Simulation summary

(101)-oriented alpha-cristobalite SiO₂ with 4.9 Q3 Si-OH surface sites per nm², band of the O-H stretch of OH bonded to Si (one mode per cell) at the reacting site before the step O-SiMe3* + MgCp2 → O-Mg(C5H5)* + Si(C5H5)Me3 (earlier: SiMe3(NMe2) binds at O-H and loses NMe2 as HNMe2), 1.6 nm² supercell by r2SCAN+rVV10 (remark: not checked against measurements) => infrared intensity (per cell, field normal to the surface) 31 km/mol